DFT results

loss of one H atom from adsorbed C2H5 to the Ir(111) surface, leaving CH3CH* and H*
functional: harmonic transition-state theory on RPBE//rev-vdW-DF2
decadic logarithm of the forward rate coefficient in s⁻¹ at 200 °C: 8.9
decadic logarithm of the forward rate coefficient in s⁻¹ at 300 °C: 9.6
decadic logarithm of the forward rate coefficient in s⁻¹ at 400 °C: 10.0
log10 of the reverse reaction rate per site in s⁻¹ at unit coverages and 300 °C: 8.6

amorphous Si3N4 with 4.3 NH2 and 4.3 NH per nm², HfCl4 adsorbed on a full inhibitor layer of CF3COOH (bound by CF3COOH + NH2* → C2O2F3* + NH3; 3.4 per nm²), less one molecule per cell,, 1.16 nm² cell
functional: r2SCAN+rVV10
remark: one patch of a glass that a learned potential made; the slab has a lower form
shortest distance from the molecule's Cl to the surface's H: 2.27 Å
shortest distance from the molecule's Hf to the surface's N: 2.55 Å
d(Hf_mol···O_inh), shortest: 2.42 Å
vertical position of the precursor's Hf atom relative to the topmost non-hydrogen atom of the unperturbed layer, positive above: -1.7 Å
net Bader charge on the adsorbed molecule: -0.01 e